{"formula": "rock-salt LiH", "xc": "MACE-MPA-0 (machine-learned potential)", "energy of formation [eV per atom]": -0.47, "observed": "formation enthalpy -21.34 kcal/mol (298 K, reaction calorimetry with water)"}
{"formula": "GeCrTe₃", "sg": "R3̄, rhombohedral", "xc": "WC", "remark": "doubtful: it includes the strain energy of another functional's geometry", "energy of formation [eV per atom]": -0.11}
{"formula": "Ti₄NbAl₂C₃", "sg": "R3m, rhombohedral", "xc": "WC", "remark": "doubtful: it includes the strain energy of another functional's geometry", "energy of formation [eV per atom]": -0.79}
{"formula": "Se₃S", "sg": "Im3̄m, cubic", "xc": "rev-vdW-DF2", "energy of formation [eV per atom]": 0.16}
{"formula": "HfSn₂GeO₈", "sg": "Pmmm, orthorhombic", "xc": "DFT-PBE", "remark": "doubtful: it includes the strain energy of another functional's geometry", "energy of formation [eV per atom]": -2.02}
{"formula": "Mg₂CdZnO₄", "sg": "Cm, monoclinic", "xc": "DFT (r2SCAN)", "remark": "doubtful: it includes the strain energy of another functional's geometry", "energy of formation [eV per atom]": -2.10}
{"formula": "Ca₃Ag₃P₂As", "sg": "P6̄2m, hexagonal", "xc": "PET-MAD-S 1.6 (machine-learned potential)", "energy of formation [eV per atom]": -0.89}
{"formula": "Y₄CaCdSe₈", "sg": "F4̄3m, cubic", "xc": "DFT (LDA)", "energy of formation [eV per atom]": -1.69}